Compound	Case	Theory	Remark	Log10 of the net rate per site in s⁻¹, ignoring competing reactions (150 °C)	Log10 of the net rate per site in s⁻¹, ignoring competing reactions (250 °C)	Log10 of the net rate per site in s⁻¹, ignoring competing reactions (350 °C)
amorphous Si3N4 surface with 4.3 NH2 nm⁻² and 4.3 NH nm⁻²	reaction N-H* + Ru(tmm)(CO)3 → N-Ru(CO)3(tmm·H)* (Ru(tmm)(CO)3 = tricarbonyl(trimethylenemethane)ruthenium) at a full inhibitor layer of hexafluoroacetylacetone (enol) (bound by Hhfac + NH2* → C5HO2F6* + NH3; 1.7 per nm²), 1.16 nm² surface unit cell, gas-phase pressure of 10 Pa	transition-state theory on HSE06-D3(BJ)//r²SCAN+rVV10	not checked against measurements; from a constrained structure, not a true saddle; its edge-sharing tetrahedra may be unusually reactive; one patch of a glass that a learned potential made; the product can fall back, so it assumes a further step that takes 1 s; the slab has a lower form; with estimated vibrations	-31.0	-25.5	-23.3
amorphous TiO2 with 4.1 OH/nm²	reaction O-H* + Hf(NMe2)4 → O-Hf(NMe2)3* + HNMe2 (Hf(NMe2)4 = tetrakis(dimethylamido)hafnium) at a full inhibitor layer of acetylacetone (enol) (bound by Hacac + OH* → C5H7O2* + H2O; 2.0 per nm²), 1.46 nm² surface unit cell, gas-phase pressure of 10 Pa	transition-state theory on HSE06-D3(BJ)//r²SCAN+rVV10	not checked against measurements; one patch of a glass that a learned potential made; with estimated vibrations	-2.3	-3.2	-3.8